DFT results

Within HSE06 hybrid DFT, HfCo₂NiO₆ in #146 (+2.4% biaxial (0001) strain at constant perpendicular cell length) is found to have a me* of 1.44 mₑ.